Calculated properties

## cubic NbN(100) grown on cubic SrSe(100)
r2SCAN+rVV10 results
remark: this method failed a lab check: work of separation
work of separation: 0.765 J/m²

## Fm-3m Ag(111) on I-42d CaGeN2(101)
r2SCAN+rVV10 with HSE06 band edges results
remark: this method failed a lab check: a barrier's change between two metals on one substrate
electron barrier: 2.78 eV
hole barrier: 1.23 eV

## B1 MgO(100) on top of cubic NaBr(100), lattice match 2
r2SCAN+rVV10 with HSE06 band edges results
valence offset (film less substrate): 0.600 eV
conduction offset (film less substrate): 1.96 eV

## tetragonal MoSi2(001) grown on rhombohedral SrZrN2(10-14)
r2SCAN+rVV10 results
remark: this method failed a lab check: work of separation
work of separation: 1.46 J/m²

## Cu1 O1 Zr6 (P-1, #2)
r2SCAN results
remark: the crystal is unstable
energy given off on taking up solid Mg: 0.40 eV per Mg atom

## face-centered cubic Au(100) grown on cubic NaBr(100)
r2SCAN+rVV10 results
remark: this method failed a lab check: work of separation
work of separation: 0.474 J/m²

## HfRh on amorphous HfO2
r2SCAN with HSE06 band edges results
remark: a learned potential made the glass; doubtful
hole barrier: 4.24 eV

## cubic LaPb3(110) grown on cubic CoGa(110)
r2SCAN+rVV10 results
work of separation: 1.86 J/m²
shortest distance across: 2.65 Å
contact potential: -1.68 eV

## tetragonal XeF2(211) on top of cubic BaSnO3(100), lattice match 2
r2SCAN+rVV10 with HSE06 band edges results
valence offset (film less substrate): -1.71 eV
conduction offset (film less substrate): -0.412 eV

## orthorhombic AlGaN2(100) [wurtzite (11-20)] on top of tetragonal KAgO(101)
r2SCAN+rVV10 with HSE06 band edges results
valence offset (film less substrate): -0.863 eV
conduction offset (film less substrate): 0.566 eV

## vertical WSTe/HfSe2 heterostructure of monolayers
HSE06 with r2SCAN's spin-orbit shift results
remark: unreliable, as it has next to no gap
calculated lower sheet's gap: 1.13 eV
calculated upper sheet's gap: 1.65 eV

## pyrite-type PtAs2(100) grown on cubic ZnGa2O4(100)
r2SCAN+rVV10 results
work of separation: 1.90 J/m²
shortest distance across: 1.80 Å
interface dipole: -0.400 eV